compound & space group & case & theory & lattice parameter a [Å] & cell length c [Å] & average nearest-neighbor distance at the doped site [Å] & change in average atomic volume [%] \\
\hline
ZnPS3 & R-3 & Se substituting for S, 1 in 24 & r2SCAN+D3(BJ) & 5.948 & 19.27 & 2.182 & 0.741 \\